Simulation summary

Crystal & Symmetry & System & Theory & Remark & Result \\
\hline
Cd2CrAl3O8 & R-3m & +2.25% shear strain between [11-20] and [0001] & PBEsol+DMFT & - & largest lasting magnetic moment of any d shell in the paramagnetic regime 2.969 Bohr magnetons; largest instantaneous d-shell magnetic moment 3.099 Bohr magnetons \\
Cu3 Nb1 & #221 & - & PBEsol+DMFT & - & largest lasting magnetic moment of any d shell in the paramagnetic regime 0.942 Bohr magnetons; largest instantaneous d-shell magnetic moment 2.011 Bohr magnetons; m*/m$_{band}$ 1.439 \\
elemental ruthenium (Ru) & - & - & PBEsol+DMFT & - & largest lasting magnetic moment of any d shell in the paramagnetic regime 0.056 Bohr magnetons; largest instantaneous d-shell magnetic moment 1.585 Bohr magnetons; m*/m$_{band}$ 1.186 \\
Ga1 Mn1 Ni1 Pd1 & #119 & (001)-plane biaxial strain: -1% & PBEsol+DMFT & - & largest lasting magnetic moment of any d shell in the paramagnetic regime 3.567 Bohr magnetons; largest instantaneous d-shell magnetic moment 3.711 Bohr magnetons \\
Cr4SbP7 & P1 & at 5 GPa & PBEsol+DMFT & - & largest lasting magnetic moment of any d shell in the paramagnetic regime 0.223 Bohr magnetons; largest instantaneous d-shell magnetic moment 1.876 Bohr magnetons; m*/m$_{band}$ 1.190 \\
Mo1 O2 Si1 & #156 & - & PBEsol+DMFT & - & largest lasting magnetic moment of any d shell in the paramagnetic regime 0.102 Bohr magnetons; largest instantaneous d-shell magnetic moment 1.624 Bohr magnetons; m*/m$_{band}$ 1.105 \\
PbCu2O3 & Cmmm & - & PBEsol+DMFT & - & largest lasting magnetic moment of any d shell in the paramagnetic regime 0.784 Bohr magnetons; largest instantaneous d-shell magnetic moment 0.920 Bohr magnetons \\
Al3 Co2 Ta1 & #123 & - & PBEsol+DMFT & - & largest lasting magnetic moment of any d shell in the paramagnetic regime 0.194 Bohr magnetons; largest instantaneous d-shell magnetic moment 1.319 Bohr magnetons; m*/m$_{band}$ 1.356 \\
Fe1 La1 Si2 & #63 & - & PBEsol+DMFT & - & largest lasting magnetic moment of any d shell in the paramagnetic regime 0.321 Bohr magnetons; largest instantaneous d-shell magnetic moment 1.718 Bohr magnetons; m*/m$_{band}$ 1.311 \\
Pt2VS6 & C2/m & on the lattice of Pt2TaS6 & PBEsol+DMFT & - & largest lasting magnetic moment of any d shell in the paramagnetic regime 1.141 Bohr magnetons; largest instantaneous d-shell magnetic moment 1.944 Bohr magnetons; m*/m$_{band}$ 2.008 \\
TiVN2 & R-3m & - & PBEsol+DMFT & - & largest lasting magnetic moment of any d shell in the paramagnetic regime 0.706 Bohr magnetons; largest instantaneous d-shell magnetic moment 1.916 Bohr magnetons; m*/m$_{band}$ 1.757 \\
Pd2 Ru3 Sc6 & #71 & - & PBEsol+DMFT & - & largest lasting magnetic moment of any d shell in the paramagnetic regime 0.057 Bohr magnetons; largest instantaneous d-shell magnetic moment 1.412 Bohr magnetons; m*/m$_{band}$ 1.027 \\
YFe2C6 & P-31m & - & PBEsol+DMFT & doubtful: the cell's symmetry or starting geometry may have kept it from a lower structure & largest lasting magnetic moment of any d shell in the paramagnetic regime 0.547 Bohr magnetons; largest instantaneous d-shell magnetic moment 1.840 Bohr magnetons \\
Pt2 Se8 Ti1 V1 & #10 & using the ZrVPt$_2$Se$_8$ cell parameters & PBEsol+DMFT & - & largest lasting magnetic moment of any d shell in the paramagnetic regime 1.358 Bohr magnetons; largest instantaneous d-shell magnetic moment 2.131 Bohr magnetons; m*/m$_{band}$ 2.323 \\
NiPd2Fe & P4/mmm & - & PBEsol+DMFT & - & largest lasting magnetic moment of any d shell in the paramagnetic regime 2.885 Bohr magnetons; largest instantaneous d-shell magnetic moment 3.013 Bohr magnetons \\
Cu4 Ni3 Ru1 & #115 & - & PBEsol+DMFT & - & largest lasting magnetic moment of any d shell in the paramagnetic regime 0.557 Bohr magnetons; largest instantaneous d-shell magnetic moment 1.558 Bohr magnetons; m*/m$_{band}$ 1.649 \\
C4 Nb1 W2 Zr1 & #12 & - & PBEsol+DMFT & - & largest lasting magnetic moment of any d shell in the paramagnetic regime 0.040 Bohr magnetons; largest instantaneous d-shell magnetic moment 1.648 Bohr magnetons; m*/m$_{band}$ 1.016 \\
Al4 Co5 Ta1 & #123 & pressure: 12 GPa & PBEsol+DMFT & - & largest lasting magnetic moment of any d shell in the paramagnetic regime 0.115 Bohr magnetons; largest instantaneous d-shell magnetic moment 1.370 Bohr magnetons; m*/m$_{band}$ 1.281 \\
In1 Ni3 & #194 & - & PBEsol+DMFT & - & largest lasting magnetic moment of any d shell in the paramagnetic regime 0.181 Bohr magnetons; largest instantaneous d-shell magnetic moment 1.003 Bohr magnetons; m*/m$_{band}$ 1.872 \\
Fe2 Mn3 Ni1 Pt2 & #25 & (001)-plane biaxial strain: +1.5% & PBEsol+DMFT & - & largest lasting magnetic moment of any d shell in the paramagnetic regime 3.300 Bohr magnetons; largest instantaneous d-shell magnetic moment 3.524 Bohr magnetons \\
Fe5Ge & P-3m1 & +1% biaxial strain in the (11-20) plane & PBEsol+DMFT & - & largest lasting magnetic moment of any d shell in the paramagnetic regime 2.278 Bohr magnetons; largest instantaneous d-shell magnetic moment 2.576 Bohr magnetons \\
Heusler Ni$_2$CuSn & - & uniaxial strain ε = +1% along [110] & PBEsol+DMFT & - & largest lasting magnetic moment of any d shell in the paramagnetic regime 0.056 Bohr magnetons; largest instantaneous d-shell magnetic moment 0.934 Bohr magnetons; m*/m$_{band}$ 1.275 \\
TaCr4Al3 & P4/mmm & - & PBEsol+DMFT & - & largest lasting magnetic moment of any d shell in the paramagnetic regime 2.857 Bohr magnetons; largest instantaneous d-shell magnetic moment 3.251 Bohr magnetons \\
Fe4ZnGaN2 & P-6m2 & - & PBEsol+DMFT & - & largest lasting magnetic moment of any d shell in the paramagnetic regime 1.282 Bohr magnetons; largest instantaneous d-shell magnetic moment 2.146 Bohr magnetons; m*/m$_{band}$ 2.523 \\